Calculated properties

Formula & Space group & Case & observed & Method & Remark & Result \\
\hline
MgLiCuSnSTe$_{3}$ & #1 & - & - & PBEsol & - & computed band gap 0.53 eV \\
TaCo2Al & Fm-3m & +2% biaxial strain in the (110) plane & - & WC & - & computed band gap 0.00 eV \\
WMoRuNi & #25 & - & - & PET-OMat-S (machine-learned potential) & without LO-TO splitting & top zone-centre optical mode 222 cm^-1 \\
CaPt$_{2}$GaSi & #129 & - & - & PBEsol & - & E$_{f}$ -0.95 eV atom⁻¹ \\
Zr$_{3}$PtNiAgAl$_{3}$ & #189 & - & - & HSE06 & doubtful: it includes the strain energy of another functional's geometry & E$_{f}$ -0.74 eV atom⁻¹ \\
NaSrSb & #194 & - & - & PBEsol & - & B$_{0}$ 30 GPa \\
Mn$_{3}$Co$_{4}$Ge & #123 & - & - & SevenNet-l3i5 (machine-learned potential) & doubtful: it relaxed to a cell whose proportions differ from the given one's by over 8% & B$_{0}$ 145 GPa \\
Mo$_{3}$Rh & #223 & ε$_{biax}$ = -0.75% in the (110) plane & - & MACE-MPA-0 (machine-learned potential) & - & energy difference ΔE with respect to the unstrained lattice 1.782 meV per atom; ⟨σ$_{∥}$⟩ (tension positive) -2.494 GPa \\
MgHg$_{2}$Te$_{3}$ & #9 & - & - & revTPSS & - & directional harmonic mean hole mass ⟨1/m$_{h}$*⟩⁻¹ 0.129 m0 \\
TiSn2Pt2Se10 & C2/m & - & - & LDA & - & density of states within about 0.4 eV of the Fermi energy 0.234 states/eV per atom \\
Au3Cu2 & R-3m & on the lattice of Pd3Cu2 & - & r2SCAN & - & density of states within about 0.2 eV of the Fermi energy 0.268 states/eV per atom; Voigt–Reuss–Hill shear modulus 55.49 GPa; Hill Young's modulus E$_{H}$ 156.3 GPa; C$_{11}$ 410.3 GPa; C$_{12}$ 258.4 GPa; C$_{13}$ 213.9 GPa \\
HfZr$_{5}$GaSb$_{2}$ & #38 & - & - & AM05 & - & density of states within about 0.2 eV of the Fermi energy 0.359 states/eV per atom \\
Sc$_{2}$S$_{3}$ (scandium(III) sulfide) & #70 & ε$_{biax}$ = +2.4% in the (001) plane & unstrained Sc2S3 (Fddd): density 2.91 g/cm³ & HSE06 & - & lattice parameter along the a axis 7.595 angstrom; lattice parameter b 10.66 angstrom; lattice parameter c 21.84 angstrom; mass density 2.795 g/cm^3; mean distance to the closest neighbouring atom 2.561 angstrom; shortest bond length from Sc to its first coordination sphere 2.555 angstrom \\
C$_{20}$H$_{8}$Cl$_{4}$N$_{2}$ & #14 & under an applied pressure of 3 GPa & - & rVV10 & - & computed minimum vertical band gap 0.316 eV \\
C4H10Se & P21 & at 3 GPa & - & optB88-vdW & - & directional harmonic mean hole mass ⟨1/m$_{h}$*⟩⁻¹ 4.053 m0 \\
In5AlP5Bi & P3m1 & - & - & GFN1-xTB (tight binding) & - & frequency of the lowest Γ-point optical mode (negative values denote imaginary frequencies) 15.35 cm^-1 \\
Pb$_{2}$Hg$_{2}$SSe$_{3}$ & #156 & - & - & PET-OMAD-S (machine-learned potential) & - & atomic volume 32.1 A^3/atom \\
Ti2WMn3 & P4/mmm & - & - & vdW-DF-cx & doubtful: it includes the strain energy of another functional's geometry & E$_{f}$ -0.27 eV atom⁻¹ \\
MgCdRh$_{8}$Zn$_{4}$Sn$_{2}$ & #139 & - & - & HSE06 & - & density of states within about 0.4 eV of the Fermi energy 0.268 states/eV per atom \\
HfSiO$_{4}$ (hafnium silicate) & #65 & - & - & HSE06 & - & B$_{0}$ 274 GPa \\
Na2Li2TiS2O2 & C2/m & at 16 GPa & - & TASK & - & onset of the high-absorption region (α ≥ 10/μm) 2.112 eV; R at 589 nm 24.39 %; 589 nm refractive index 2.872; absorption index k at 589 nm 0.450; 193 nm refractive index 1.679; absorption index k at 193 nm 0.739 \\
C$_{2}$H$_{6}$N$_{10}$S$_{2}$ & #2 & ε$_{biax}$ = +1% in the (001) plane & - & HSE06+D3 & - & computed band gap 3.43 eV \\
CaPdF$_{5}$ & #71 & - & - & PBEsol & - & E$_{f}$ -2.40 eV atom⁻¹ \\
Au$_{2}$GaSn$_{2}$ & #36 & - & - & OFR2 & - & density of states within about 0.2 eV of the Fermi energy 0.262 states/eV per atom \\
Nb$_{2}$Sn$_{3}$SSe$_{9}$ & #156 & ε$_{biax}$ = +4.5% in the (0001) plane & - & SG4 & - & density of states within about 0.4 eV of the Fermi energy 0.385 states/eV per atom \\
Mo2Pd2GeSi & Pmc21 & - & - & r2SCAN & - & E$_{f}$ -0.24 eV atom⁻¹ \\
Ti$_{3}$RuRh$_{2}$ & #123 & - & - & MS-B86bl & - & atomic volume 14.7 A^3/atom \\
BaTiO3 & I4/m & - & BaTiO3 (P4mm): density 6.01 g/cm³ (ceramic, sintered, made by direct writing, near full density) & r2SCAN & - & mass density 5.074 g/cm^3; mean distance to the closest neighbouring atom 1.977 angstrom; lattice parameter along the a axis 12.60 angstrom; lattice parameter c 3.847 angstrom; average Ba-site bond length (5 nearest neighbors) 2.638 angstrom \\
Ga$_{5}$N$_{3}$As$_{2}$ & #5 & - & - & PBEsol & - & atomic volume 15.1 A^3/atom \\
NbTi3P2 & I4mm & - & - & PBEsol & without LO-TO splitting & top zone-centre optical mode 410 cm^-1 \\
Ag$_{2}$CuPO$_{4}$ & #1 & under uniaxial strain of +0.8% in the [001] direction & - & HSE06 & - & computed band gap 1.71 eV \\
SrIrRu & #74 & - & - & r2SCAN & - & density of states within about 0.2 eV of the Fermi energy 1.188 states/eV per atom; Voigt–Reuss–Hill shear modulus 38.32 GPa; Hill Young's modulus E$_{H}$ 105.7 GPa; Poisson's ratio (Voigt–Reuss–Hill average) 0.379; v$_{L}$ (polycrystal) 4.204 km s⁻¹; polycrystalline transverse sound velocity 1.857 km s⁻¹ \\